aqueous conversion of [Ag(C2H4NO2)(H2O)3] (distorted seesaw, singlet, ligand bound by 1 amine N) to [Ag(C2H4NO2)(H2O)2] (T-shaped, singlet, ligand bound by 1 amine N), balanced by liquid water; ligand, in any protonation state: glycinate / ωB97M-V/SMD//B3LYP-D4 with no outer waters (remark: not checked against measurements) / standard Gibbs energy change at 25 °C -0.7 kJ/mol
aqueous conversion of [Cu(NO3)(H2O)5]⁺ (octahedral, doublet, ligand bound by 1 O) to [Cu(NO3)(H2O)4]⁺ (square pyramidal, doublet, ligand bound by 1 O), balanced by liquid water; ligand, in any protonation state: nitrate / r²SCAN-D4/SMD//B3LYP-D4 with no outer waters (remark: not checked against measurements) / standard Gibbs energy change at 25 °C 3.3 kJ/mol
the aqueous conversion of [NiCl3(OH)(H2O)2]²⁻ (octahedral, triplet) to [NiCl3(OH)(H2O)]²⁻ (trigonal bipyramidal, triplet), balanced by liquid water / ωB97M-V/SMD//B3LYP-D4 with 12 explicit outer waters and a learned potential's vibrations (remark: not checked against measurements; unsure by about 10 kJ/mol; a species may have a lower form) / standard Gibbs energy change at 25 °C 10.0 kJ/mol
aqueous conversion of [Ta(NO2)(OH)4(H2O)] (distorted octahedral, singlet, ligand bound by 1 O) to [Ta(NO2)(OH)4] (octahedral, singlet, ligand bound by 2 O), balanced by liquid water; ligand, in any protonation state: nitrite / r²SCAN-D4/SMD//B3LYP-D4 with no outer waters (remark: not checked against measurements) / standard Gibbs energy change at 25 °C 10.6 kJ/mol
aqueous conversion of [TeF(OH)3(H2O)] (distorted square pyramidal, singlet) to [TeF(OH)3] (seesaw, singlet), atom balance closed with H2O(liq) / r²SCAN-D4/SMD//B3LYP-D4 with no outer waters (remark: not checked against measurements) / standard Gibbs energy change at 25 °C -10.0 kJ/mol
aqueous conversion of [BF(OH)2] (trigonal planar, singlet) to [BF(OH)2(H2O)] (tetrahedral, singlet), atom balance closed with H2O(liq) / PBE0-D3(BJ)/SMD//B3LYP-D4 with no outer waters (remark: not checked against measurements) / standard Gibbs energy change at 25 °C 26.3 kJ/mol
the aqueous conversion of [Zr(C2O4)2(H2O)4] (square antiprismatic, singlet, ligand bound by 4 carboxyl O) to [Zr(C2O4)2(H2O)5] (tricapped trigonal prismatic, singlet, ligand bound by 4 carboxyl O), balanced by liquid water; ligand, in any protonation state: oxalate / PBE0-D3(BJ)/SMD//B3LYP-D4 with no outer waters (remark: not checked against measurements) / standard Gibbs energy change at 25 °C 38.5 kJ/mol
aqueous conversion of [YF4(OH)(H2O)2]²⁻ (pentagonal bipyramidal, singlet) to [YF4(OH)]²⁻ (trigonal bipyramidal, singlet), atom balance closed with H2O(liq) / LC-ωPBE-D3(BJ)/SMD//B3LYP-D4 with no outer waters (remark: not checked against measurements) / standard Gibbs energy change at 25 °C -24.2 kJ/mol
aqueous conversion of [Cu(NH2OH)2(H2O)4]²⁺ (octahedral, doublet, ligand bound by 1 O on N and 1 amine N, protonated at O on N and amine N) to [Cu(NH2OH)2(H2O)4]²⁺ (octahedral, doublet, ligand bound by 2 amine N, protonated at O on N ×2), ligand, in any protonation state: hydroxylamine / LC-ωPBE-D3(BJ)/SMD//B3LYP-D4 with no outer waters (remark: not checked against measurements) / standard Gibbs energy change at 25 °C 0.7 kJ/mol
aqueous conversion of [Cu(C6H4NO2)(H2O)4]⁺ (octahedral, doublet, ligand bound by 1 carboxyl O and 1 ring N) to [Cu(C6H4NO2)(H2O)3]⁺ (square pyramidal, doublet, ligand bound by 1 carboxyl O and 1 ring N), balanced by liquid water; ligand, in any protonation state: picolinate / ωB97M-V/SMD//B3LYP-D4 with 12 explicit outer waters and a learned potential's vibrations (remark: not checked against measurements; unsure by about 10 kJ/mol) / standard Gibbs energy change at 25 °C 2.0 kJ/mol
aqueous conversion of [Zn(NO2)(H2O)4]⁺ (distorted octahedral, singlet, ligand bound by 2 O) to [Zn(NO2)(H2O)5]⁺ (octahedral, singlet, ligand bound by 1 N), balanced by liquid water; ligand, in any protonation state: nitrite / LC-ωPBE-D3(BJ)/SMD//B3LYP-D4 with no outer waters (remark: not checked against measurements) / standard Gibbs energy change at 25 °C 16.2 kJ/mol
the aqueous conversion of [MoO2(C6H7O7)(OH)] (distorted octahedral, singlet, ligand bound by 1 alcohol O and 2 carboxyl O, protonated at carboxyl O ×3) to [MoO(C6H6O7)(OH)2] (octahedral, singlet, ligand bound by 1 alcohol O and 2 carboxyl O, protonated at carboxyl O ×2), balanced by liquid water; ligand, in any protonation state: citrate / r²SCAN-D4/SMD//B3LYP-D4 with no outer waters (remark: not checked against measurements) / standard Gibbs energy change at 25 °C -0.1 kJ/mol